Oxygen-site selenium (Se_{O}) (site 1 of 3) in thortveitite-type Ca2As2O7 in C2/m (substitution level 1/21) was studied in rMS-RPBEl (remark: doubtful: the cell's symmetry or starting geometry may have kept it from a lower structure), where its theoretical largest spacing between adjacent energy levels near the Fermi level equals 2.344 eV and its theoretical highest occupied to lowest unoccupied eigenvalue gap equals 2.344 eV.
A neutral O interstitial in Cs2ZnS2 in Ibam (30-atom cell) was studied in HISS, where its theoretical largest spacing between adjacent energy levels near the Fermi level equals 4.055 eV and its theoretical highest occupied to lowest unoccupied eigenvalue gap equals 4.055 eV.
Arsenic-site sulfur (S_{As}) (site 2 of 3) in In4Al3P4As3 in Cm (substitution level 1/9) was studied in PBEsol, where its theoretical largest spacing between adjacent energy levels near the Fermi level equals 0.771 eV and its theoretical highest occupied to lowest unoccupied eigenvalue gap equals 0.000 eV.
Within mTASK, indium-site lead (Pb_{In}) (site 2 of 2) in ordered In0.4Al0.6N in R3m (substitution level 1/6) is found to have a theoretical largest spacing between adjacent energy levels near the Fermi level of 1.279 eV and a theoretical highest occupied to lowest unoccupied eigenvalue gap of 0.000 eV.
Within r2SCAN, niobium-site magnesium (Mg_{Nb}) in rhombohedral KNbO3 in R3m (14.3% Mg substitution) is found to have a theoretical largest spacing between adjacent energy levels near the Fermi level of 2.634 eV and a theoretical highest occupied to lowest unoccupied eigenvalue gap of 0.000 eV.
Within PBE0, CaH2PbO2Br2 in Cm is found to have a theoretical largest spacing between adjacent energy levels near the Fermi level of 4.926 eV and a theoretical highest occupied to lowest unoccupied eigenvalue gap of 4.926 eV.
A neutral mercury self-interstitial (Hg_{i}) in ordered Cd0.2Hg0.6Zn0.2S in Cm (cell size N_atoms = 30) was studied in HSE06, where its theoretical largest spacing between adjacent energy levels near the Fermi level equals 0.802 eV and its theoretical highest occupied to lowest unoccupied eigenvalue gap equals 0.802 eV.
Within GW (G0W0 from r2SCAN), ordered MgS0.5Te0.5 in R3m is found to have a theoretical largest spacing between adjacent energy levels near the Fermi level of 2.860 eV and a theoretical highest occupied to lowest unoccupied eigenvalue gap of 2.860 eV.
PbSe3 in Pnma was studied in PBEsol, where its theoretical largest spacing between adjacent energy levels near the Fermi level equals 0.213 eV and its theoretical highest occupied to lowest unoccupied eigenvalue gap equals 0.213 eV.
Within DD-r2SCANH, CaAl2O4 in P2_1/m is found to have a theoretical largest spacing between adjacent energy levels near the Fermi level of 8.695 eV and a theoretical highest occupied to lowest unoccupied eigenvalue gap of 8.695 eV.
A titanium substitutional on potassium in cubic perovskite KTaO3 (substitution level 1/8) was studied in PBEsol (remark: doubtful: the moment doesn't fit the electron count, so bands are partly filled on this k-mesh), where its theoretical largest spacing between adjacent energy levels near the Fermi level equals 1.567 eV and its theoretical highest occupied to lowest unoccupied eigenvalue gap equals 0.000 eV. In the lab, KTaO3 (Pm-3m) shows a band gap of 3.5 eV (n-type).
Selenium-site antimony (Sb_{Se}) in Mg2ZnSSe2 in Cmc2_1 (substitution level 1/16) was studied in B1WC, where its theoretical largest spacing between adjacent energy levels near the Fermi level equals 1.349 eV, its theoretical highest occupied to lowest unoccupied eigenvalue gap equals 1.270 eV, its total spin moment ms of the cell equals 1 μB and its largest local spin magnetic moment μ_spin equals 0.428 μB.